Computed values

- gaseous Zr(SH)3, name: tris(sulfanyl)zirconium: ωB97X-D3(BJ) shortest distance from the central zirconium atom to a ligand sulfur atom 2.401 Å, longest Zr–S distance from the central atom to a ligand 2.421 Å, smallest angle between two Zr–S bonds at the same Zr atom 119 °, θ_max(S–Zr–S) 121 °
- gaseous Zr(SMe)4⁻, doublet, anion of: tetrakis(methanethiolato)zirconium: ωB97X-D3(BJ) shortest distance from the central zirconium atom to a ligand sulfur atom 2.457 Å, longest Zr–S distance from the central atom to a ligand 2.481 Å, smallest angle between two Zr–S bonds at the same Zr atom 100 °, θ_max(S–Zr–S) 115 °
- gaseous Zr(SH)4⁻, doublet, anion of: tetrakis(sulfanyl)zirconium: ωB97X-D3(BJ) shortest distance from the central zirconium atom to a ligand sulfur atom 2.481 Å, longest Zr–S distance from the central atom to a ligand 2.502 Å, smallest angle between two Zr–S bonds at the same Zr atom 104 °, θ_max(S–Zr–S) 111 °
- gaseous Zr(SH)2⁺, doublet, cation of: bis(sulfanyl)zirconium: ωB97X-D3(BJ) shortest distance from the central zirconium atom to a ligand sulfur atom 2.309 Å, longest Zr–S distance from the central atom to a ligand 2.336 Å, θ_S-Zr-S 102 °